First-principles data

LDA run on tetragonal Pt2Ni2AgRu3 intermetallic (I4mm) finished: density of states within about 0.2 eV of the Fermi level = 1.570 states/eV per atom
HISS run on rhombohedral bismuth sulfide Bi3S4 (R-3m) finished: density of states within about 0.2 eV of the Fermi level = 0.293 states/eV per atom
LDA run on tetragonal hafnium titanium germanide HfTiGe (P4/nmm), (110) biaxial strain, ε = +3% finished: density of states within about 0.2 eV of the Fermi level = 0.800 states/eV per atom
LDA run on tetragonal calcium chromium iridium germanide CaCrIrGe2 (I-4m2) finished: density of states within about 0.2 eV of the Fermi level = 0.529 states/eV per atom, spin polarisation near the Fermi level = 28.13 %, shear modulus (Hill average) = 53.60 GPa, Young's modulus (Hill average) = 139.8 GPa, elastic constant C11 = 180.3 GPa, elastic constant C12 = 79.73 GPa
rev-vdW-DF2 run on cubic PuCo2 intermetallic (Fd-3m) finished: density of states within about 0.2 eV of the Fermi level = 3.291 states/eV per atom, largest spin moment on one atom = 0.000 μB
optB88-vdW run on tetragonal strontium platinum tin germanide SrPtSn2Ge (I4mm) finished: density of states within about 0.2 eV of the Fermi level = 0.286 states/eV per atom
r²SCAN run on LaPt3B (P4mm) finished: density of states within about 0.2 eV of the Fermi level = 0.125 states/eV per atom, shear modulus (Hill average) = 64.45 GPa, Young's modulus (Hill average) = 172.3 GPa, elastic constant C11 = 249.6 GPa, elastic constant C12 = 150.8 GPa, elastic constant C13 = 131.6 GPa
HSE run on InAlB2P4 (P3m1), -4.5% biaxial strain in the (0001) plane, other dimensions held finished: density of states within about 0.2 eV of the Fermi level = 0.132 states/eV per atom
r2SCAN+SOC run on orthorhombic Rh5Al3 intermetallic (Cmmm) finished: density of states within about 0.2 eV of the Fermi level = 0.547 states/eV per atom
GGA-PBEsol run on orthorhombic Ti2Ta3V3 intermetallic (Immm) finished: density of states within about 0.2 eV of the Fermi level = 1.580 states/eV per atom
r2SCAN-L run on hexagonal Sc4InC2Pb (P-6m2) finished: density of states within about 0.2 eV of the Fermi level = 0.358 states/eV per atom
optB88-vdW run on tetragonal W2Ir3Zn intermetallic (P4/mmm) finished: density of states within about 0.2 eV of the Fermi level = 0.467 states/eV per atom